Calculated properties

r²SCAN+rVV10 gives CuGaI2Br2 (space group P1) a field gradient Vzz (Cu) of -0.70 ×10²¹ V/m², a field gradient's asymmetry (Cu) of 0.13, a quadrupole coupling size (Cu) of 3.71 MHz, a highest NQR line (Cu) of 1.86 MHz, a field gradient Vzz (Ga) of 0.54 ×10²¹ V/m² and a field gradient's asymmetry (Ga) of 0.52.

r²SCAN+rVV10 gives FrP₇ (space group Pbcm, orthorhombic) a field gradient Vzz (Fr) of -15.1 ×10²¹ V/m² and a field gradient's asymmetry (Fr) of 0.58.

r²SCAN gives WCrCo2 (space group P4/mmm) a field gradient Vzz (Co) of -1.14 ×10²¹ V/m², a field gradient's asymmetry (Co) of 0.07, a quadrupole coupling size (Co) of 11.6 MHz and a highest NQR line (Co) of 2.48 MHz.

r²SCAN+rVV10 predicts that BaInCl₃ (space group P2₁/m, monoclinic) has a field gradient Vzz (Ba) of -6.37 ×10²¹ V/m², a field gradient's asymmetry (Ba) of 0.85, a quadrupole coupling size (Ba) of 36.3 MHz, a highest NQR line (Ba) of 20.2 MHz, a field gradient Vzz (In) of -2.57 ×10²¹ V/m² and a field gradient's asymmetry (In) of 0.61.

r²SCAN gives Mn₂NiSi (space group I4̄m2, tetragonal) a field gradient Vzz (Ni) of 1.49 ×10²¹ V/m², a field gradient's asymmetry (Ni) of 0.00, a quadrupole coupling size (Ni) of 5.86 MHz, a highest NQR line (Ni) of 2.93 MHz, a field gradient Vzz (Si) of 0.92 ×10²¹ V/m² and a field gradient's asymmetry (Si) of 0.00.

r²SCAN gives BaLaAu₂ (space group P2₁/m, monoclinic) a field gradient Vzz (Ba) of -8.74 ×10²¹ V/m², a field gradient's asymmetry (Ba) of 0.90, a quadrupole coupling size (Ba) of 49.9 MHz, a highest NQR line (Ba) of 28.1 MHz, a field gradient Vzz (La) of 5.90 ×10²¹ V/m² and a field gradient's asymmetry (La) of 0.42.

r²SCAN predicts that Fr2NaGa3F12 (space group R-3m) has a field gradient Vzz (Ga) of -8.79 ×10²¹ V/m², a field gradient's asymmetry (Ga) of 0.05, a quadrupole coupling size (Ga) of 36.3 MHz and a highest NQR line (Ga) of 18.2 MHz.

r²SCAN+rVV10 predicts that Na₃Sr₂NbSe₆ (space group C2/m, monoclinic) has a field gradient Vzz (Sr) of 1.38 ×10²¹ V/m², a field gradient's asymmetry (Sr) of 0.12, a quadrupole coupling size (Sr) of 10.1 MHz, a highest NQR line (Sr) of 1.69 MHz, a field gradient Vzz (Nb) of -3.30 ×10²¹ V/m² and a field gradient's asymmetry (Nb) of 0.44.

r²SCAN predicts that PdTeS (space group C2/m, monoclinic) has a field gradient Vzz (Te) of -7.04 ×10²¹ V/m², a field gradient's asymmetry (Te) of 0.90, a field gradient Vzz (S) of 18.5 ×10²¹ V/m², a field gradient's asymmetry (S) of 0.23, a quadrupole coupling size (S) of 31.0 MHz and a highest NQR line (S) of 15.7 MHz.

r²SCAN predicts that MnNi₇As₂Te₂ (space group I4/mmm, tetragonal) has a field gradient Vzz (Mn) of -0.53 ×10²¹ V/m², a field gradient's asymmetry (Mn) of 0.00, a quadrupole coupling size (Mn) of 4.23 MHz, a highest NQR line (Mn) of 1.27 MHz, a field gradient Vzz (As) of -5.73 ×10²¹ V/m² and a field gradient's asymmetry (As) of 0.00.

r²SCAN gives Zr2FePdBi2 (space group I-42d) a field gradient Vzz (Zr) of -2.58 ×10²¹ V/m², a field gradient's asymmetry (Zr) of 0.81, a quadrupole coupling size (Zr) of 11.0 MHz, a highest NQR line (Zr) of 3.00 MHz, a field gradient Vzz (Fe) of 0.45 ×10²¹ V/m² and a field gradient's asymmetry (Fe) of 0.00.

r²SCAN gives Fe₂Co₃ (space group R3̄m, rhombohedral) a field gradient Vzz (Fe) of -0.88 ×10²¹ V/m² and a field gradient's asymmetry (Fe) of 0.00.